Computed values

At the r2SCAN+rVV10 level, Er on Al's site in AlSb (F-43m) shows a QTAIM charge of the Er atom with the defect in the 0 charge state of 1.61 e.